Computed values

r2SCAN+rVV10 run on a parallel bilayer of Bi2SeTe2 in AbCaB AbCaB stacking, sites lettered from the bottom, anions in capitals (remark: not checked against measurements) finished: calculated band gap = 0.91 eV